When MgSc6HfO12 (C2) (-1.5% biaxial strain in the (001) plane) is calculated with GGA-PBE, the E_strain is 3.710 meV/atom and the mean in-plane stress (negative in compression) is -2.633 GPa. We ran GGA-PBEsol on ZnSiN2 (#160) (+2.4% biaxial strain in the (0001) plane, other dimensions held) and found that its E_strain is 16.09 meV/atom and its mean in-plane stress (negative in compression) is 9.958 GPa. When 3C-SiC (F-43m) (+1% uniaxial strain along [001]) is calculated with Tersoff (force field), the E_strain is 1.212 meV/atom and the axial stress under uniaxial loading (tensile positive) is 3.857 GPa. We ran PET-OMat-S (machine-learned potential) on MgZn3S4 (#6) (+1.2% uniaxial strain along [010]) and found that its E_strain is 0.700 meV/atom and its axial stress under uniaxial loading (tensile positive) is 0.884 GPa. When In6Ga2Te3Se5 (#6) (+2% biaxial strain in the (001) plane) is calculated with r2SCAN+D3(BJ), the E_strain is 5.781 meV/atom and the mean in-plane stress (negative in compression) is 1.488 GPa. When beta-FeB (+1.6% biaxial strain in the (001) plane, other dimensions held) is calculated with PET-OMat-S (machine-learned potential), the E_strain is 6.888 meV/atom and the mean in-plane stress (negative in compression) is 8.287 GPa. When InAlPSb (#25) (-1% biaxial strain in the (001) plane) is calculated with PET-OMat-S (machine-learned potential), the E_strain is 1.306 meV/atom and the mean in-plane stress (negative in compression) is -0.766 GPa. We ran r2SCAN meta-GGA on SnGe9 (#44) (-3% biaxial strain in the (100) plane, other dimensions held) and found that its E_strain is 25.87 meV/atom and its mean in-plane stress (negative in compression) is -5.910 GPa. We ran Tersoff (force field) on Ge3Si (#160) (+3.6% shear strain between [0001] and [11-20]) and found that its E_strain is 4.630 meV/atom and its shear component of the stress tensor is 1.867 GPa. When Ta7Co6 μ phase (+0.75% shear strain between [0001] and [11-20]) is calculated with SevenNet-0 (machine-learned potential), the E_strain is 0.047 meV/atom and the shear component of the stress tensor is 0.140 GPa. When Sn3SiGe4 (#156) (+2% uniaxial strain along [0001]) is calculated with GFN1-xTB (tight binding), the E_strain is 2.940 meV/atom and the axial stress under uniaxial loading (tensile positive) is 1.524 GPa. We ran PET-OMAD-S+D3(BJ) (machine-learned potential) on Ga2AlAs3 (#156) (+2.4% biaxial strain in the (0001) plane) and found that its E_strain is 11.79 meV/atom and its mean in-plane stress (negative in compression) is 3.420 GPa. We ran PET-OMat-S (machine-learned potential) on Li2MnN2 (P-3m1) (-1.5% uniaxial strain along [1-100]) and found that its E_strain is 1.993 meV/atom and its axial stress under uniaxial loading (tensile positive) is -5.085 GPa. When reidite (ZrSiO4) (#88) (+0.5% biaxial strain in the (001) plane) is calculated with GGA-PBE, the E_strain is 0.620 meV/atom and the mean in-plane stress (negative in compression) is 2.262 GPa. We ran rigid-ion Morse (force field) on rutile-type ZrO2 (+1% biaxial strain in the (001) plane, other dimensions held) and found that its E_strain is 4.519 meV/atom and its mean in-plane stress (negative in compression) is 5.519 GPa. We ran PET-OMat-S (machine-learned potential) on MgNd (#123) (+2% biaxial strain in the (001) plane) and found that its E_strain is 2.579 meV/atom and its mean in-plane stress (negative in compression) is 0.739 GPa.